Formula & Symmetry & System & Functional & Ionisation energy [eV] \\
\hline
tetragonal ordered PbSe$_{0.75}$Te$_{0.25}$ & P4/mmm & (1 1 0) facet, 12.4 Å film & HSE & 4.7 \\